DFT results

Compound & Space group & System & Theory & Result & observed \\
\hline
BaLiP & P6$_{3}$/mmc & - & r2SCAN+rVV10 & magnetization M 0.0 Bohr magnetons per atom & - \\
Zr4N & Cmce & dilute Mn solute & r2SCAN & manganese heat of solution 0.91 eV; Mn solution enthalpy at saturation 1.16 eV; change in supercell volume due to one Mn atom -5.9 Å^3 & - \\
shimazakiite-4O (calcium pyroborate) & - & - & r2SCAN, with faces that a learned potential relaxed and DFT didn't & energy of formation of a 5 nm nanocrystal based on surface slabs optimised with an ML potential instead of DFT -2.959 eV per atom & - \\
Cd$_{2}$CuGaTe$_{4}$ & I$\bar{4}$2m & - & r2SCAN+rVV10 & volume per atom 31 Å^3/atom & - \\
Mn$_{5}$O$_{12}$V$_{4}$ & C2/c & - & r2SCAN+U & formation energy per atom -2.3 eV per atom & - \\
zircon-type ZrSiO$_{4}$ & - & - & r2SCAN & formation energy per atom -3.4 eV per atom & formation enthalpy = -2033.4 kJ/mol (zircon, 298 K) \\
Sb$_{3}$Sc$_{10}$Tl$_{3}$ & P$\bar{6}$2m & - & r2SCAN+rVV10 & degree of elongation of the equilibrium particle shape 1; equilibrium crystal shape (ECS) flatness 1.207; area fraction of the dominant facet family in the Wulff shape 29 %; weighted surface energy of the Wulff shape 1.33 J/m²; formation energy of a 5 nm nanoparticle -0.471 eV per atom; Wulff shape sphericity Ψ 0.96 & - \\
CuK$_{2}$NbSe$_{4}$ & Fddd & - & derived from HSE06, and from the study of doping limits (r2SCAN+rVV10, against HSE06's band edges) & separation of the n-type and p-type Fermi-level pinning energies 2.39 eV & - \\